Simulation summary

InSc3Se6 (space group C2/m)
functional: r2SCAN+rVV10
formation energy: -1.62 eV/atom